DFT results

amorphous C40Si38N22 at 2.234 g/cm³
functional: r2SCAN+rVV10
remark: a learned potential made the glass
phonon heat capacity C_v(500 K) in the harmonic approximation: 1.05 J g⁻¹ K⁻¹
phonon heat capacity C_v(600 K) in the harmonic approximation: 1.12 J g⁻¹ K⁻¹

amorphous As–Te–Se (39 at.% As, 9 at.% Te and 52 at.% Se)
functional: r2SCAN+rVV10
remark: a learned potential made the glass
phonon heat capacity C_v(100 K) in the harmonic approximation: 0.218 J g⁻¹ K⁻¹
phonon heat capacity C_v(150 K) in the harmonic approximation: 0.257 J g⁻¹ K⁻¹
phonon heat capacity C_v(200 K) in the harmonic approximation: 0.276 J g⁻¹ K⁻¹
phonon heat capacity C_v(250 K) in the harmonic approximation: 0.285 J g⁻¹ K⁻¹
phonon heat capacity C_v(300 K) in the harmonic approximation: 0.291 J g⁻¹ K⁻¹
phonon heat capacity C_v(400 K) in the harmonic approximation: 0.297 J g⁻¹ K⁻¹

amorphous Sn–Ge–Sb–Te (15 at.% Sn, 50 at.% Ge, 5 at.% Sb and 30 at.% Te)
functional: r2SCAN+rVV10
remark: a learned potential made the glass
phonon heat capacity C_v(500 K) in the harmonic approximation: 0.250 J g⁻¹ K⁻¹
phonon heat capacity C_v(600 K) in the harmonic approximation: 0.251 J g⁻¹ K⁻¹

amorphous TaN (atomic ratio Ta:N = 75:25)
functional: r2SCAN
remark: a learned potential made the glass; some cells are partly ordered
phonon heat capacity C_v(500 K) in the harmonic approximation: 0.169 J g⁻¹ K⁻¹
phonon heat capacity C_v(600 K) in the harmonic approximation: 0.172 J g⁻¹ K⁻¹

amorphous Ge–Te (32 at.% Ge and 68 at.% Te)
functional: r2SCAN+rVV10
remark: a learned potential made the glass
phonon heat capacity C_v(500 K) in the harmonic approximation: 0.224 J g⁻¹ K⁻¹
phonon heat capacity C_v(600 K) in the harmonic approximation: 0.225 J g⁻¹ K⁻¹

amorphous Ge28Ga17Se55
functional: r2SCAN+rVV10
remark: a learned potential made the glass
phonon heat capacity C_v(100 K) in the harmonic approximation: 0.227 J g⁻¹ K⁻¹
phonon heat capacity C_v(150 K) in the harmonic approximation: 0.273 J g⁻¹ K⁻¹
phonon heat capacity C_v(200 K) in the harmonic approximation: 0.295 J g⁻¹ K⁻¹
phonon heat capacity C_v(250 K) in the harmonic approximation: 0.307 J g⁻¹ K⁻¹
phonon heat capacity C_v(300 K) in the harmonic approximation: 0.313 J g⁻¹ K⁻¹
phonon heat capacity C_v(400 K) in the harmonic approximation: 0.320 J g⁻¹ K⁻¹

amorphous C4H (density 2.340 g/cm³)
functional: r2SCAN+rVV10
remark: a learned potential made the glass
phonon heat capacity C_v(100 K) in the harmonic approximation: 0.125 J g⁻¹ K⁻¹
phonon heat capacity C_v(150 K) in the harmonic approximation: 0.273 J g⁻¹ K⁻¹
phonon heat capacity C_v(200 K) in the harmonic approximation: 0.446 J g⁻¹ K⁻¹
phonon heat capacity C_v(250 K) in the harmonic approximation: 0.627 J g⁻¹ K⁻¹
phonon heat capacity C_v(300 K) in the harmonic approximation: 0.807 J g⁻¹ K⁻¹
phonon heat capacity C_v(400 K) in the harmonic approximation: 1.13 J g⁻¹ K⁻¹

amorphous SiZnOx (Si:Zn = 72:28)
functional: r2SCAN+rVV10
remark: a learned potential made the glass
phonon heat capacity C_v(500 K) in the harmonic approximation: 0.829 J g⁻¹ K⁻¹
phonon heat capacity C_v(600 K) in the harmonic approximation: 0.877 J g⁻¹ K⁻¹

amorphous aluminum scandium oxide (Al0.92Sc0.08O1.5)
functional: r2SCAN+rVV10
remark: a learned potential made the glass
phonon heat capacity C_v(100 K) in the harmonic approximation: 0.220 J g⁻¹ K⁻¹
phonon heat capacity C_v(150 K) in the harmonic approximation: 0.392 J g⁻¹ K⁻¹
phonon heat capacity C_v(200 K) in the harmonic approximation: 0.545 J g⁻¹ K⁻¹
phonon heat capacity C_v(250 K) in the harmonic approximation: 0.672 J g⁻¹ K⁻¹
phonon heat capacity C_v(300 K) in the harmonic approximation: 0.772 J g⁻¹ K⁻¹
phonon heat capacity C_v(400 K) in the harmonic approximation: 0.910 J g⁻¹ K⁻¹

amorphous W60Ir40
functional: r2SCAN
remark: a learned potential made the glass
phonon heat capacity C_v(500 K) in the harmonic approximation: 0.131 J g⁻¹ K⁻¹
phonon heat capacity C_v(600 K) in the harmonic approximation: 0.132 J g⁻¹ K⁻¹

amorphous Si89Ca11 oxynitride with 52% N
functional: r2SCAN+rVV10
remark: a learned potential made the glass
phonon heat capacity C_v(100 K) in the harmonic approximation: 0.209 J g⁻¹ K⁻¹
phonon heat capacity C_v(150 K) in the harmonic approximation: 0.359 J g⁻¹ K⁻¹
phonon heat capacity C_v(200 K) in the harmonic approximation: 0.493 J g⁻¹ K⁻¹
phonon heat capacity C_v(250 K) in the harmonic approximation: 0.607 J g⁻¹ K⁻¹
phonon heat capacity C_v(300 K) in the harmonic approximation: 0.703 J g⁻¹ K⁻¹
phonon heat capacity C_v(400 K) in the harmonic approximation: 0.848 J g⁻¹ K⁻¹

amorphous (In0.8Ga0.2)2O3
functional: r2SCAN+rVV10
remark: a learned potential made the glass
phonon heat capacity C_v(500 K) in the harmonic approximation: 0.436 J g⁻¹ K⁻¹
phonon heat capacity C_v(600 K) in the harmonic approximation: 0.449 J g⁻¹ K⁻¹

amorphous Si-Sr-O-N (cation ratio Si:Sr = 81:19, N/(N+O) = 0.38)
functional: r2SCAN+rVV10
remark: a learned potential made the glass
phonon heat capacity C_v(500 K) in the harmonic approximation: 0.803 J g⁻¹ K⁻¹
phonon heat capacity C_v(600 K) in the harmonic approximation: 0.853 J g⁻¹ K⁻¹

amorphous Si-Al-Ca-O-N (cation ratio Si:Al:Ca = 68:26:6, N/(N+O) = 0.45)
functional: r2SCAN+rVV10
remark: a learned potential made the glass
phonon heat capacity C_v(500 K) in the harmonic approximation: 0.963 J g⁻¹ K⁻¹
phonon heat capacity C_v(600 K) in the harmonic approximation: 1.03 J g⁻¹ K⁻¹

amorphous SiN (atomic ratio Si:N = 72:28, density 2.377 g/cm³)
functional: r2SCAN+rVV10
remark: a learned potential made the glass
phonon heat capacity C_v(500 K) in the harmonic approximation: 0.888 J g⁻¹ K⁻¹
phonon heat capacity C_v(600 K) in the harmonic approximation: 0.927 J g⁻¹ K⁻¹

amorphous hafnium silicon oxide (Hf0.92Si0.08O2)
functional: r2SCAN+rVV10
remark: a learned potential made the glass
phonon heat capacity C_v(100 K) in the harmonic approximation: 0.119 J g⁻¹ K⁻¹
phonon heat capacity C_v(150 K) in the harmonic approximation: 0.176 J g⁻¹ K⁻¹
phonon heat capacity C_v(200 K) in the harmonic approximation: 0.221 J g⁻¹ K⁻¹
phonon heat capacity C_v(250 K) in the harmonic approximation: 0.255 J g⁻¹ K⁻¹
phonon heat capacity C_v(300 K) in the harmonic approximation: 0.281 J g⁻¹ K⁻¹
phonon heat capacity C_v(400 K) in the harmonic approximation: 0.314 J g⁻¹ K⁻¹

amorphous Ge34Te53Se13
functional: r2SCAN+rVV10
remark: a learned potential made the glass
phonon heat capacity C_v(500 K) in the harmonic approximation: 0.240 J g⁻¹ K⁻¹
phonon heat capacity C_v(600 K) in the harmonic approximation: 0.241 J g⁻¹ K⁻¹

amorphous Ga52Ge28W20 oxide
functional: r2SCAN+rVV10
remark: a learned potential made the glass; the cells have voids
phonon heat capacity C_v(100 K) in the harmonic approximation: 0.189 J g⁻¹ K⁻¹
phonon heat capacity C_v(150 K) in the harmonic approximation: 0.272 J g⁻¹ K⁻¹
phonon heat capacity C_v(200 K) in the harmonic approximation: 0.336 J g⁻¹ K⁻¹
phonon heat capacity C_v(250 K) in the harmonic approximation: 0.386 J g⁻¹ K⁻¹
phonon heat capacity C_v(300 K) in the harmonic approximation: 0.425 J g⁻¹ K⁻¹
phonon heat capacity C_v(400 K) in the harmonic approximation: 0.478 J g⁻¹ K⁻¹

amorphous SiBC (atomic ratio Si:B:C = 19:17:64, density 2.982 g/cm³)
functional: r2SCAN+rVV10
remark: a learned potential made the glass
phonon heat capacity C_v(100 K) in the harmonic approximation: 0.133 J g⁻¹ K⁻¹
phonon heat capacity C_v(150 K) in the harmonic approximation: 0.292 J g⁻¹ K⁻¹
phonon heat capacity C_v(200 K) in the harmonic approximation: 0.461 J g⁻¹ K⁻¹
phonon heat capacity C_v(250 K) in the harmonic approximation: 0.623 J g⁻¹ K⁻¹
phonon heat capacity C_v(300 K) in the harmonic approximation: 0.769 J g⁻¹ K⁻¹
phonon heat capacity C_v(400 K) in the harmonic approximation: 1.00 J g⁻¹ K⁻¹

amorphous Fe84B10Co6
functional: r2SCAN
remark: a learned potential made the glass
phonon heat capacity C_v(100 K) in the harmonic approximation: 0.241 J g⁻¹ K⁻¹
phonon heat capacity C_v(150 K) in the harmonic approximation: 0.334 J g⁻¹ K⁻¹
phonon heat capacity C_v(200 K) in the harmonic approximation: 0.384 J g⁻¹ K⁻¹
phonon heat capacity C_v(250 K) in the harmonic approximation: 0.414 J g⁻¹ K⁻¹
phonon heat capacity C_v(300 K) in the harmonic approximation: 0.433 J g⁻¹ K⁻¹
phonon heat capacity C_v(400 K) in the harmonic approximation: 0.453 J g⁻¹ K⁻¹

amorphous SiAlTiOx (Si:Al:Ti = 50:40:10)
functional: r2SCAN+rVV10
remark: a learned potential made the glass
phonon heat capacity C_v(500 K) in the harmonic approximation: 0.965 J g⁻¹ K⁻¹
phonon heat capacity C_v(600 K) in the harmonic approximation: 1.02 J g⁻¹ K⁻¹

amorphous GeTaOx (Ge:Ta = 60:40)
functional: r2SCAN+rVV10
remark: a learned potential made the glass
phonon heat capacity C_v(100 K) in the harmonic approximation: 0.163 J g⁻¹ K⁻¹
phonon heat capacity C_v(150 K) in the harmonic approximation: 0.238 J g⁻¹ K⁻¹
phonon heat capacity C_v(200 K) in the harmonic approximation: 0.297 J g⁻¹ K⁻¹
phonon heat capacity C_v(250 K) in the harmonic approximation: 0.342 J g⁻¹ K⁻¹
phonon heat capacity C_v(300 K) in the harmonic approximation: 0.378 J g⁻¹ K⁻¹
phonon heat capacity C_v(400 K) in the harmonic approximation: 0.427 J g⁻¹ K⁻¹

amorphous Si38Ge31Se31
functional: r2SCAN+rVV10
remark: a learned potential made the glass
phonon heat capacity C_v(100 K) in the harmonic approximation: 0.229 J g⁻¹ K⁻¹
phonon heat capacity C_v(150 K) in the harmonic approximation: 0.298 J g⁻¹ K⁻¹
phonon heat capacity C_v(200 K) in the harmonic approximation: 0.341 J g⁻¹ K⁻¹
phonon heat capacity C_v(250 K) in the harmonic approximation: 0.368 J g⁻¹ K⁻¹
phonon heat capacity C_v(300 K) in the harmonic approximation: 0.385 J g⁻¹ K⁻¹
phonon heat capacity C_v(400 K) in the harmonic approximation: 0.404 J g⁻¹ K⁻¹

amorphous Ge35As31Te34
functional: r2SCAN+rVV10
remark: a learned potential made the glass
phonon heat capacity C_v(500 K) in the harmonic approximation: 0.267 J g⁻¹ K⁻¹
phonon heat capacity C_v(600 K) in the harmonic approximation: 0.268 J g⁻¹ K⁻¹

amorphous Ge40Se38Te22
functional: r2SCAN+rVV10
remark: a learned potential made the glass
phonon heat capacity C_v(100 K) in the harmonic approximation: 0.207 J g⁻¹ K⁻¹
phonon heat capacity C_v(150 K) in the harmonic approximation: 0.243 J g⁻¹ K⁻¹
phonon heat capacity C_v(200 K) in the harmonic approximation: 0.259 J g⁻¹ K⁻¹
phonon heat capacity C_v(250 K) in the harmonic approximation: 0.268 J g⁻¹ K⁻¹
phonon heat capacity C_v(300 K) in the harmonic approximation: 0.274 J g⁻¹ K⁻¹
phonon heat capacity C_v(400 K) in the harmonic approximation: 0.279 J g⁻¹ K⁻¹

amorphous Ge–Te–Se (30 at.% Ge, 28 at.% Te and 42 at.% Se)
functional: r2SCAN+rVV10
remark: a learned potential made the glass
phonon heat capacity C_v(100 K) in the harmonic approximation: 0.197 J g⁻¹ K⁻¹
phonon heat capacity C_v(150 K) in the harmonic approximation: 0.232 J g⁻¹ K⁻¹
phonon heat capacity C_v(200 K) in the harmonic approximation: 0.248 J g⁻¹ K⁻¹
phonon heat capacity C_v(250 K) in the harmonic approximation: 0.257 J g⁻¹ K⁻¹
phonon heat capacity C_v(300 K) in the harmonic approximation: 0.262 J g⁻¹ K⁻¹
phonon heat capacity C_v(400 K) in the harmonic approximation: 0.268 J g⁻¹ K⁻¹

amorphous TaLaOx (Ta:La = 62:38)
functional: r2SCAN+rVV10
remark: a learned potential made the glass
phonon heat capacity C_v(500 K) in the harmonic approximation: 0.350 J g⁻¹ K⁻¹
phonon heat capacity C_v(600 K) in the harmonic approximation: 0.361 J g⁻¹ K⁻¹

amorphous Ge–Sb–Se (18 at.% Ge, 17 at.% Sb and 65 at.% Se)
functional: r2SCAN+rVV10
remark: a learned potential made the glass
phonon heat capacity C_v(500 K) in the harmonic approximation: 0.288 J g⁻¹ K⁻¹
phonon heat capacity C_v(600 K) in the harmonic approximation: 0.289 J g⁻¹ K⁻¹

amorphous BiWOx (Bi:W = 67:33)
functional: r2SCAN+rVV10
remark: a learned potential made the glass; the cells have voids
phonon heat capacity C_v(100 K) in the harmonic approximation: 0.137 J g⁻¹ K⁻¹
phonon heat capacity C_v(150 K) in the harmonic approximation: 0.181 J g⁻¹ K⁻¹
phonon heat capacity C_v(200 K) in the harmonic approximation: 0.213 J g⁻¹ K⁻¹
phonon heat capacity C_v(250 K) in the harmonic approximation: 0.236 J g⁻¹ K⁻¹
phonon heat capacity C_v(300 K) in the harmonic approximation: 0.254 J g⁻¹ K⁻¹
phonon heat capacity C_v(400 K) in the harmonic approximation: 0.276 J g⁻¹ K⁻¹

amorphous N47Mo36Si17
functional: r2SCAN
remark: a learned potential made the glass
phonon heat capacity C_v(500 K) in the harmonic approximation: 0.470 J g⁻¹ K⁻¹
phonon heat capacity C_v(600 K) in the harmonic approximation: 0.490 J g⁻¹ K⁻¹

amorphous InZnGeOx (In:Zn:Ge = 36:36:28)
functional: r2SCAN+rVV10
remark: a learned potential made the glass
phonon heat capacity C_v(500 K) in the harmonic approximation: 0.507 J g⁻¹ K⁻¹
phonon heat capacity C_v(600 K) in the harmonic approximation: 0.523 J g⁻¹ K⁻¹

amorphous ZnSnGaOx (Zn:Sn:Ga = 56:24:20)
functional: r2SCAN+rVV10
remark: a learned potential made the glass
phonon heat capacity C_v(100 K) in the harmonic approximation: 0.204 J g⁻¹ K⁻¹
phonon heat capacity C_v(150 K) in the harmonic approximation: 0.294 J g⁻¹ K⁻¹
phonon heat capacity C_v(200 K) in the harmonic approximation: 0.364 J g⁻¹ K⁻¹
phonon heat capacity C_v(250 K) in the harmonic approximation: 0.415 J g⁻¹ K⁻¹
phonon heat capacity C_v(300 K) in the harmonic approximation: 0.452 J g⁻¹ K⁻¹
phonon heat capacity C_v(400 K) in the harmonic approximation: 0.498 J g⁻¹ K⁻¹